* initially clean Cu(111) surface with O at a coverage of 4.6 × 10¹⁴ cm⁻², recoil ejection of CuO from the surface, CuO incl. shared ligands, outward surface-normal recoil of 7.869 eV (one trajectory), 9 Cu-Cu and 2 O-Cu surface bonds, Cu 1.10 Å below the top atom, 0.66 nm² cell, 0 K: r2SCAN molecular dynamics maximum restoring force on CuO 3.64 eV/Å, height gain of the CuO at peak restoring force 1.55 angstrom, angle of departure from the surface normal as the recoiling CuO comes clear 51 deg, tangential translational energy of the CuO fragment as it breaks free of the surface 0.22 eV, KE_rot + KE_vib of CuO as it clears the surface 0.64 eV, slab kinetic energy as CuO clears the surface 0.49 eV